DFT results

hybrid DFT (HSE06) predicts that $\mathrm{F_{O}}$ (4-fold site) in Ba$_{2}$UCuO$_{6}$ [I4/m, no. 87] (1 in 18) has a calculated energy gap between occupied and unoccupied states of 0.413 eV, a cell spin magnetic moment of 2 μB and a maximum site-projected spin moment of 0.735 μB.